Simulation summary

According to rev-vdW-DF2, H(ads) on Ru(10-15) predosed with H to 11.8 atoms per nm² (slab area 1.69 × 10⁻¹⁴ cm² per cell) (remark: this method missed its lab check on clean surfaces; the clean surface's cell may differ in width) has a coverage-induced change in adsorption energy from the clean surface (positive if weaker) of 0.30 eV.